Simulation summary

formula	space group	case	theory	remark	result
gas-phase abstraction pathway from WCl5 + SiCl3 to WCl4 + SiCl4	-	-	PW6B95-D3(BJ)//ωB97X-D3(BJ)	the same calculation in ωB97M-V missed its lab check on transition metals' reaction enthalpies; strong spin-orbit coupling is left out	molar reaction enthalpy ΔrH at T = 298 K -189.3 kJ/mol
Be-doped tetragonal (P42/nmc) ZrO2 with Be on 3.12% of cation sites and compensating vacancies on 1.56% of O sites	-	clamped to the polar phase's (111) plane at 0% biaxial strain, in its own lowest orientation, one quasi-random Zr31BeO63 cell	r2SCAN+rVV10	-	Bader charge of Be (average) 1.77 e; Bader charge of Zr (average) 2.69 e; Bader charge of O (average) -1.35 e
zinc-blende AlP	F-43m	Mo on Al's site, charge +1, 2 unpaired electrons, no free-carrier scattering, 1e20 defects/cm³	PBEsol (partly with r2SCAN force constants) + T-matrix and Boltzmann transport	the same calculation in r2SCAN missed its lab check on dopants that give free carriers; the defect's scattering is probably a little low; leaves out scattering by the defect's spin or reorientation	decrease in the lattice contribution to the thermal conductivity at 300 K 52 %; excess thermal resistivity at 300 K 13 m K/kW
CH2C(O)CHC(CH)O* → CH2C(O)CHC(C)O* + H* on Co(0001)	-	-	harmonic transition-state theory on optB88-vdW//rev-vdW-DF2	the same calculation in rev-vdW-DF2 missed its lab check on barriers	log10 of the forward rate coefficient in s⁻¹ at 200 °C 7.1; log10 of the forward rate coefficient in s⁻¹ at 300 °C 8.2; log10 of the forward rate coefficient in s⁻¹ at 400 °C 9.0; log₁₀(k_−1/s⁻¹), reverse step, per site with θ = 1 for each reacting adsorbate, T = 300 °C 8.6
cubic yttrium sesquioxide	-	N_{O} center, charge +3, spin 1, about C1 symmetry, nucleus: Y with 5 O at 2.12 to 2.28 Å and 1 N at 2.68 Å, 2.68 Å from the atom with the most spin	DD-PBE0 on HSE06 geometries	this charge is never the stable one; the isotropic part lacks core polarization	isotropic part of the ⁸⁹Y hyperfine tensor -1.91 MHz; Y-89 axial HFCC b (A∥ = a_iso + 2b) -1.09 MHz
reaction TiCl4* + SiCl3* → TiCl3* + SiCl4* on Si-terminated C49-TiSi2(021) (axes a < c < b)	-	-	harmonic transition-state theory on RPBE//rev-vdW-DF2	the path may rise further; only an estimate, as no saddle converged; further bonds break past the saddle	common logarithm of the rate constant of the forward reaction in s⁻¹ per site, at 200 °C and unit coverages 8.4; common logarithm of the rate constant of the forward reaction in s⁻¹ per site, at 300 °C and unit coverages 9.0; common logarithm of the rate constant of the forward reaction in s⁻¹ per site, at 400 °C and unit coverages 9.5
the gas-phase dissociative electron attachment e⁻ + CH3I → CH2I⁻ + H	-	-	ωB97M-V//ωB97X-D3(BJ)	not checked against measurements	thermochemical reaction threshold ΔE(0 K) 3.17 eV
dipolar dissociation (DD) channel e⁻ + PHF2 → H⁻ + [PF2]⁺ + e⁻ (gas phase)	-	-	ωB97M-V//ωB97X-D3(BJ)	not checked against measurements	thermochemical reaction threshold ΔE(0 K) 11.12 eV
ZrO2 in the polar orthorhombic Pca2_1 phase	-	clamped to the polar phase's (111) plane at -2% biaxial strain, in its own lowest orientation	LDA	not checked against measurements	pseudocubic short-axis length 4.986 angstrom; second-longest pseudocubic lattice parameter 4.995 angstrom; long-axis lattice parameter of the pseudocubic cell 5.168 angstrom
step in which adsorbed CH2CCHCCH2 and adsorbed O react to give adsorbed CH2CCHCCH and adsorbed OH on Mo(111)	-	-	harmonic transition-state theory on optB88-vdW//rev-vdW-DF2	the same calculation in rev-vdW-DF2 missed its lab check on barriers	common logarithm of the rate constant of the forward reaction in s⁻¹ per site, at 200 °C and unit coverages 0.9; common logarithm of the rate constant of the forward reaction in s⁻¹ per site, at 300 °C and unit coverages 3.1; common logarithm of the rate constant of the forward reaction in s⁻¹ per site, at 400 °C and unit coverages 4.6; log₁₀(k_−1/s⁻¹), reverse step, per site with θ = 1 for each reacting adsorbate, T = 300 °C 6.3
zinc telluride (ZnTe)	F-43m, no. 216	Br on Te's site at the intrinsic stacking fault on (111), charge +1	PBEsol on r2SCAN geometries	not checked against measurements	dopant segregation energy at the site closest to the fault plane, taken from the side of the polar fault with the lower dopant energy, negative values meaning segregation is favored -0.006 eV
4H-SiC (P63mc) doped with nitrogen to 3.0×10²¹ cm⁻³ (6.25% of the carbon sites)	-	periodic array of neutral dopants, site beside 4 Si (quasi-cubic), at the undoped r2SCAN lattice, site symmetry 3m, no spin-orbit coupling	TASK on r2SCAN geometries	the same calculation in HSE06 missed its lab check; another form is close in energy, and other methods may prefer it	m*_opt ∥ c (undoped host, rigid bands, same n) 1.26 m_0; m*_opt ⊥ c (undoped host, rigid bands, same n) 0.376 m_0
gas-phase ion-pair formation e⁻ + BCl2(StBu) → BCl(StBu)⁺ + Cl⁻ + e⁻	-	-	r2SCAN-D4//ωB97X-D3(BJ)	not checked against measurements	thermochemical reaction threshold ΔE(0 K) 7.75 eV
yttrium- and cerium-doped Pca2_1 Hf0.5Zr0.5O2 with the two dopants on 6.25% and 3.12% of the cation sites respectively and 1.56% of the O sites vacant for charge compensation	-	stress-free, one quasi-random Zr15Hf14Y2CeO63 cell, uniform polarization reversal with the polar and spacer layers swapping roles	HSE06 on r2SCAN+rVV10 geometries	not checked against measurements	ΔEsw (switching barrier) 41.5 meV per formula unit
nickel monosilicide (NiSi)	Pnma, no. 62	vacancy-mediated migration of Ag, on Ni's site, paired with a vacancy of Ni, axes b < a < c, rich limits set by the pure elements or spontaneous vacancies, ignoring other compounds	PBEsol on r2SCAN geometries	the same calculation in r2SCAN missed its lab check; an upper bound; diffusion in real samples may be far faster	Ea for diffusion, equilibrium cv, Ni-rich 4.46 eV; Ea for diffusion, equilibrium cv, Si-rich 3.28 eV
an isolated pair of neutral Be and La atoms	-	lowest electronic state found, head-on collision, by centre-of-mass energy	scalar-relativistic CCSD(T)	not checked against measurements	closest-approach distance at 3000 eV 0.2391 angstrom